First-principles data

rhombohedral SrNi₂Si (space group R-3m, #166) | SCAN+rVV10 | mean atomic volume: 18.0 Å3/atom
ScZrBi (space group P4/nmm) | vdW-DF2 | mean atomic volume: 26.7 Å3/atom
tetragonal MoRu₂Ni₂ (space group I4mm, #107) | vdW-DF3-opt2 | density of states N(E) averaged over approximately EF ± 0.2 eV: 1.195 states/eV per atom
orthorhombic LiAlH₂ (space group Cmcm, #63) | GGA-PBEsol | mean atomic volume: 12.7 Å3/atom
trigonal TiWS₂Se₂ (space group P-3m1, #164), at 6 GPa | rev-vdW-DF2 | density of states N(E) averaged over approximately EF ± 0.2 eV: 0.324 states/eV per atom
TiTaGaC (space group P-3m1), on the lattice of HfTaGaC | HSE | calculated electronic band gap: 0.00 eV
monoclinic Ag₂ZnGeSe₂Te₂ (space group C2, #5) | HSE | CBM effective mass: 0.09 m_e
LaSc2NC2 (space group P-3m1) | HISS (remark: without LO-TO splitting) | highest optical phonon frequency at Γ: 594 1/cm
monoclinic Mn₂Fe₃ (space group C2/m, #12) | r²SCAN (remark: doubtful: the run may have ended in a false, metastable or unconverged electronic or spin state) | density of states N(E) averaged over approximately EF ± 0.2 eV: 0.841 states/eV per atom | spin polarisation in the vicinity of the Fermi level: 51.33 % | max. atomic spin moment ms: 2.523 μB
rhombohedral In₃GaS₆ (space group R3, #146) | HSE | calculated electronic band gap: 1.39 eV
9R-barium ruthenate, -1.6% uniaxial strain along [0001] | PET-MAD-S 1.6 (machine-learned potential) | elastic strain energy: 1.879 meV/atom | σ (uniaxial, tension positive): -2.743 GPa
Li3PSe4 (space group P-43m) | SevenNet-0 (machine-learned potential) | speed of sound (longitudinal, polycrystalline): 2.214 km s⁻¹ | aggregate shear-wave velocity VS: 1.169 km s⁻¹ | Debye characteristic temperature from elastic data: 123.3 K
orthorhombic Ca₄RuIrRh₂N₄ (space group Fmmm, #69) | LDA | density of states N(E) averaged over approximately EF ± 0.4 eV: 0.468 states/eV per atom
monoclinic MgAgSe₂O₆ (space group C2/m, #12), -1.2% uniaxial strain along [100] | HSE12 | calculated electronic band gap: 0.00 eV
tetragonal TaZnAl (space group P4/nmm, #129) | GGA-PBEsol | bulk modulus B: 126 GPa
hexagonal Sc₂TiB₆ (space group P6/mmm, #191) | GGA-PBEsol | elastic constant C33: 407.0 GPa | elastic constant C44: 222.8 GPa | Poisson's ratio (Voigt–Reuss–Hill average): 0.116 | speed of sound (longitudinal, polycrystalline): 11.40 km s⁻¹ | aggregate shear-wave velocity VS: 7.516 km s⁻¹ | Debye characteristic temperature from elastic data: 1164 K
trigonal V₆CO₂ (space group P-31m, #162) | PBEsol+U | density of states N(E) averaged over approximately EF ± 0.2 eV: 0.760 states/eV per atom
Co4MnFe3 (space group Im-3m) | HSE | Poisson's ratio (Voigt–Reuss–Hill average): 0.193 | speed of sound (longitudinal, polycrystalline): 6.334 km s⁻¹ | aggregate shear-wave velocity VS: 3.908 km s⁻¹ | Debye characteristic temperature from elastic data: 563.2 K
ZnHfS2O (space group Cc) | r2SCAN+D3(BJ)-ATM | static εr: 29.7
tetragonal RbLiHgTe₂ (space group I-4m2, #119) | SCAN | calculated electronic band gap: 0.81 eV
A15 Mo3Si (space group Pm-3n), on the lattice of Ti3Si | r²SCAN | average nearest-neighbor distance: 2.566 Å | average of the 14 shortest interatomic distances from the Mo site: 2.897 Å
trigonal In₄PSb₃ (space group P3m1, #156) | SevenNet-0 (machine-learned potential) | lowest zone-centre optic mode frequency (negative when imaginary): 25.97 1/cm
monoclinic ZnGaAlS₂O₂ (space group C2, #5), +2% biaxial strain in the (001) plane, other dimensions held | r²SCAN | lowest zone-centre optic mode frequency (negative when imaginary): 101.7 1/cm
rhombohedral In₄GaP₅ (space group R3m, #160) | GGA-PBEsol | mean atomic volume: 24.3 Å3/atom
rhombohedral TiAlO₃ (space group R-3, #148), +1% biaxial strain in the (0001) plane | PBEsol+SOC | density of states N(E) averaged over approximately EF ± 0.2 eV: 0.403 states/eV per atom | max. atomic spin moment ms: 0.832 μB | largest orbital moment magnitude on any atom: 0.016 μB
AsScSeTe2 (space group R-3m) | rVV10 (remark: doubtful: the gap is so narrow that the bands may be inverted) | CBM effective mass: 0.07 m_e
ZrTa2C2 (space group Immm) | HISS | mean atomic volume: 13.7 Å3/atom
orthorhombic Ta₂ZrN₃ (space group Ima2, #46) | optB88-vdW (remark: doubtful: it includes the strain energy of another functional's geometry) | formation energy from the elements: -1.51 eV/atom
orthorhombic Ti₃MoSi₂ (space group Cmmm, #65) | GGA-PBEsol | speed of sound (longitudinal, polycrystalline): 6.858 km s⁻¹ | aggregate shear-wave velocity VS: 3.591 km s⁻¹ | Debye characteristic temperature from elastic data: 489.5 K
trigonal MgMnTeO₆ (space group P312, #149) | r²SCAN (remark: not the ground state) | formation energy from the elements: -1.87 eV/atom
cubic PtBiS (space group P2₁3, #198) | PET-OMAD-S (machine-learned potential) | speed of sound (longitudinal, polycrystalline): 3.719 km s⁻¹ | aggregate shear-wave velocity VS: 1.826 km s⁻¹ | Debye characteristic temperature from elastic data: 222.4 K
orthorhombic VIr (space group Pmma, #51), on the lattice of CrIr | r²SCAN | average nearest-neighbor distance: 2.551 Å | average of the 12 shortest interatomic distances from the V site: 2.626 Å